Crystal & System & Functional & Remark & Result \\
\hline
β-Si3N4(0001) with 6.0 F and 6.0 NH per nm² & etch step (*N)2SiF2 + HF(g) + HF(g) → (*N)SiF3 + *NH + HF(g) (HF breaking the Si-N back bond, with a second HF as the proton's relay; once the site has reacted with 1 HF; the site also has a dative bond to *NH2), 1.50 nm² cell & transition-state theory on rev-vdW-DF2//r2SCAN+rVV10 & r2SCAN+rVV10 missed its lab check on barriers; a higher saddle may lie on the way; a lower path may exist & log base 10 of the per-second reaction rate constant of the adsorbed species at 25 °C -13.9; log base 10 of the per-second reaction rate constant of the adsorbed species at 250 °C -2.9; log base 10 of the per-second reaction rate constant of the adsorbed species at 600 °C 2.9 \\
(101)-oriented alpha-cristobalite SiO₂ with a silanol number of 4.9 OH/nm2 (all single silanols) & reaction O-H* + SiH3Me → O-SiH2Me* + H2 (first ligand exchange), 1.63 nm² cell & transition-state theory on HSE06-D3(BJ)//r2SCAN+rVV10 & r2SCAN+rVV10 missed its lab check on barriers & base-10 log of the elementary-step rate constant, in s⁻¹, from the adsorbed initial state at 300 °C -2.7; base-10 log of the elementary-step rate constant, in s⁻¹, from the adsorbed initial state at 400 °C -0.7 \\
SH/H-terminated Ge(100)-(2×1), one of each per dimer, with all SH groups on the same side of the dimer row & reaction S-H* + ZnEt2 → S-ZnEt* + C2H6 (first ligand exchange), 1.28 nm² cell & transition-state theory on ωB97M-V//r2SCAN+rVV10 & r2SCAN+rVV10 missed its lab check on barriers & log10[k(100 °C)/s⁻¹], starting from the adsorbed state 1.8; log10[k(200 °C)/s⁻¹], starting from the adsorbed state 4.0; log10[k(300 °C)/s⁻¹], starting from the adsorbed state 5.5; log10[k(400 °C)/s⁻¹], starting from the adsorbed state 6.5 \\
Si0.5Ge0.5(100)-(2×1), with one H on each dimer atom & etch step (*Si)Ge(OH)3 + H2O(g) + H2O(g) → *SiH + Ge(OH)4(g) + H2O(g) (H2O breaking the last Ge-Si back bond, with a second H2O as the proton's relay; once the site has reacted with 2 H2O), at the Ge that starts bonded to O at 1.78, O at 1.79, O at 1.80 and Si at 2.40 Å, whose 2.40 Å bond breaks, 1.22 nm² cell & transition-state theory on rev-vdW-DF2//r2SCAN+rVV10 & r2SCAN+rVV10 missed its lab check on barriers; one random arrangement of the alloy; the relay never takes the proton & log base 10 of the per-second reaction rate constant of the adsorbed species at 25 °C -20.9; log base 10 of the per-second reaction rate constant of the adsorbed species at 250 °C -6.7; log base 10 of the per-second reaction rate constant of the adsorbed species at 600 °C 0.8 \\
monoclinic HfO₂(-111) hydroxylated to 2.3 terminal OH/nm² and 2.3 bridging OH/nm² & reaction O-H* + GeI4 → O-GeI3* + HI (first ligand exchange), 1.31 nm² cell & transition-state theory on HSE06-D3(BJ)//r2SCAN+rVV10 & r2SCAN+rVV10 missed its lab check on barriers; the products lie above the transition state; the saddle may be that of another motion & common logarithm of the barrier-crossing rate constant in s⁻¹, starting from an intermediate, T = 100 °C 8.2; common logarithm of the barrier-crossing rate constant in s⁻¹, starting from an intermediate, T = 200 °C 9.2; common logarithm of the barrier-crossing rate constant in s⁻¹, starting from an intermediate, T = 300 °C 9.8; common logarithm of the barrier-crossing rate constant in s⁻¹, starting from an intermediate, T = 400 °C 10.3 \\